When SnTa₅ (Cmmm, #65) is calculated with PET-OMat-S (machine-learned potential), the cell volume per atom is 18.7 Å³ per atom.